Calculations on the gas-phase protolysis Si(CH3)3(N(CH3)2) + HCOOH → Si(CH3)2(N(CH3)2)(OCHO) + CH4 with r2SCAN-D4//ωB97X-D3(BJ) (remark: the same calculation in ωB97M-V missed its lab check on activation energies) yield a ΔH‡(298 K) relative to separated reactants on the singlet surface of 131.6 kJ/mol. Calculations on the gas-phase reaction SbH2(NH2) → SbH + NH3 with ωB97M(2)//PBE0-D3(BJ) (remark: not checked against measurements; the products need a change of spin) yield an enthalpy of activation at 298 K (one step) of 192.2 kJ/mol. Calculations on the gas-phase reaction RuI3 + NH3 → RuI2(NH2) + HI with ωB97M(2)//PBE0-D3(BJ) (remark: not checked against measurements; the products need a change of spin; the barrier from the reactants' complex may be much higher) yield a Δ‡H (one step, 298 K, from separated reactants) of 83.2 kJ/mol. Calculations on the gas-phase ligand-exchange reaction NbF₅ + BCl₃ → NbClF₄ + BCl₂F with CCSD(T)//ωB97X-D3(BJ) (remark: not checked against measurements; its basis overbinds saddles with such heavy atoms, so the barrier is probably too low) yield a ΔH‡(298 K) relative to separated reactants on the singlet surface of -5.9 kJ/mol.